Formula; Space group; Method; Density of states N(E) averaged over approximately EF ± 0.4 eV [states/eV per atom]; Energy of mixing ΔE_mix (reference states: TiPdGe and TiPdSi, both in space group P-62m) [meV per atom]
Ti3Pd3Si2Ge; P-6; r2SCAN; 0.583; -6.217